Calculated properties

AM05 predicts that CsCl-type LuAu has a bulk modulus of 115 GPa. RPBE gives Sn2GeSi (R3m) a bulk modulus of 42 GPa.